the gas-phase dissociative electron attachment e⁻ + nBuOH → CH2CH2OH + C2H5⁻, parent molecule: 1-butanol by CCSD(T)//ωB97X-D3(BJ) (remark: not checked against measurements) -> thermodynamic energy threshold E_thr at 0 K 3.97 eV
one Cl atom replacing one O atom in a-InGaZnO4, at an O site originally bonded to Zn at 1.91 Å, In at 2.16 Å, In at 2.16 Å, In at 2.29 Å by DFT-HSE06 (remark: a learned potential made the glass; not checked against measurements; one site in one model) -> energy change on filling the oxygen vacancy from ½Cl2 (charge 0 before and +1 after, Fermi level at the conduction band edge, negative if favourable) -0.96 eV, energy change on filling the oxygen vacancy from ½Cl2 (charge +2 before and +1 after, Fermi level at the conduction band edge, negative if favourable) -1.90 eV